DFT results

At the MS2 level, trigonal titanium diselenide [P-3m1, #164] (on the lattice of TiS2) shows a density of electronic states g(E) within roughly 0.2 eV on either side of the Fermi level of 0.277 states/eV per atom and a ⟨vF⟩ of 5.042 10⁵ m/s.